HSEsol run on Sr2AsI, thin film exposing the (11-20) face, approximately 9 Å thick, indexed in the ordered unit cell, with N on the outermost As sites finished: electron affinity = 1.43 eV
r2SCAN run on FrPbF3 (space group #161), Sn replacing Pb, 1 out of 6 (remark: doubtful: the cell isn't fully relaxed) finished: computed maximum bandgap in the neighbourhood of the Fermi energy = 3.591 eV, computed energy of the lowest unoccupied state relative to the highest occupied state = 3.591 eV
HSE06+D3(BJ) run on HfSn3S4Se4 (space group #1) finished: computed maximum bandgap in the neighbourhood of the Fermi energy = 1.046 eV, computed energy of the lowest unoccupied state relative to the highest occupied state = 1.046 eV
r2SCAN run on open-framework Si (Si24), substitutional Cl (site 1 of 3), 1 out of 60 finished: computed energy of the lowest unoccupied state relative to the highest occupied state = 0.000 eV
PBEsol run on CsLiMnTe2 (space group I-4m2), neutral Mn vacancy, 45-atom cell (remark: not the ground state) finished: cell spin magnetic moment = 38 μ_B, largest atomic spin magnetic moment = 4.267 μ_B
r2SCAN run on Li3ZnAg3 (space group #38) finished: electronic density of states near the Fermi level (within about 0.4 eV) = 0.285 states/eV per atom, Li4Ag3–Zn4Ag3 mixing energy (I4/mmm endmembers as reference) = -45.10 meV atom⁻¹
r2SCAN run on NbCoP (space group #157), neutral missing Nb atom, 27-site supercell finished: avg. 1NN radial relaxation around the defect (+ outward, − inward) = -0.036 Å, maximum atomic displacement in the host lattice = 0.241 Å
PBEsol run on Ca8BiSb5 (space group #82) finished: electronic density of states near the Fermi level (within about 0.4 eV) = 0.592 states/eV per atom
r²SCAN+D4+SOC run on Ag2Cu7 (space group #162), neutral missing Ag atom, 27-site supercell finished: electronic density of states near the Fermi level (within about 0.4 eV) = 0.281 states/eV per atom
r²SCAN+D3(BJ) run on Pt5S5Se4Te (space group P3m1), neutral Pt-on-Se antisite (site 3 of 4), 45-atom cell finished: electronic density of states near the Fermi level (within about 0.4 eV) = 0.200 states/eV per atom
PBEsol run on Ca3PtGa3Sn2(10-10) (space group #189), film 6.2 angstroms in thickness finished: electronic density of states near the Fermi level (within about 0.2 eV) = 0.785 states/eV per atom
HSE06 run on YSi2, thin film exposing the (10-11) face, thickness ≈ 8 Å, Sn substituted for the outermost Si finished: computed electronic band gap = 0.00 eV
r2SCAN run on Zr3S2Se4, nanosheet finished: electron affinity = 5.15 eV
PET-OMat-S (machine-learned potential) run on CoNi3Cu2 (space group #99) (remark: without LO-TO splitting) finished: highest-frequency Γ mode without LO–TO splitting = 284 1/cm
HISS run on InGa5Te4S2 (space group #8), nanosheet, 3L (remark: doubtful) finished: ionization potential = 5.81 eV
HSE12 run on CsLiTlBi(11-20) (space group #160), film 4.9 angstroms in thickness finished: ionization potential = 3.66 eV
r2SCAN run on Nb5Se4 (space group #87) (remark: doubtful: the average over energy may be far from the value at the Fermi level itself, and can even change the other way) finished: electronic density of states near the Fermi level (within about 0.4 eV) = 0.529 states/eV per atom
LDA run on NbCo2Te3 (space group #11), nanosheet, 1 monolayer finished: electronic density of states near the Fermi level (within about 0.2 eV) = 0.865 states/eV per atom, largest atomic spin magnetic moment = 1.255 μ_B
r²SCAN+SOC run on CuTiGe(100) (space group #139), film 10.8 angstroms in thickness finished: work function = 4.44 eV
r²SCAN+D3(BJ) run on HfPt3Se5Te3 (space group #156), neutral missing Pt atom (site 3 of 3), 36-site supercell finished: electronic density of states near the Fermi level (within about 0.4 eV) = 0.325 states/eV per atom
r²SCAN+SOC run on Hg2Zn4SeTe5 (space group #156), Sb replacing Zn (site 1 of 4), 1 out of 12 (remark: doubtful) finished: energy of substitution = 2.70 eV
r2SCAN run on Cs2SnBr4I2 (space group #139), neutral missing Sn atom, 36-site supercell finished: avg. 1NN radial relaxation around the defect (+ outward, − inward) = -0.293 Å, maximum atomic displacement in the host lattice = 2.454 Å
r2SCAN run on ZrPd2O6(11-20) (space group #162), film 7.6 angstroms in thickness finished: surface energy = 1.81 J/m2
HISS run on Sr3Ti2SnO9 (space group #164) finished: computed maximum bandgap in the neighbourhood of the Fermi energy = 4.912 eV, computed energy of the lowest unoccupied state relative to the highest occupied state = 4.912 eV
r2SCAN run on Ag3Hg2In3Te8 (space group #81) finished: a-axis lattice constant = 6.534 Å, c lattice constant = 12.90 Å
AM05 run on Na2BaSiSe4(100) (space group #121), film 11.1 angstroms in thickness finished: computed electronic band gap = 2.43 eV
PBEsol run on W2Rh9Zn (space group P4/mmm), Ga substituting for Zn, 1 in 4 finished: energy of substitution = -0.78 eV
r²SCAN+SOC run on ScHf5C6(010) (space group #12), film 14.7 angstroms in thickness finished: work function = 3.83 eV
r²SCAN+SOC run on Sc8C3O (space group #166), Ti replacing Sc (next to 3 C), 1 out of 16 finished: electronic density of states near the Fermi level (within about 0.4 eV) = 0.607 states/eV per atom
v2-sregTM run on TiAl3-type VPd3 (remark: not the ground state) finished: magnetization M = 0.15 μ_B/atom
OFR2 run on In3Te (space group #62) finished: electronic density of states near the Fermi level (within about 0.4 eV) = 0.366 states/eV per atom
PBEsol run on Sr2AgGa (space group P4/mmm), (110) surface, 13.5 Å film (remark: doubtful) finished: electronic density of states near the Fermi level (within about 0.2 eV) = 0.765 states/eV per atom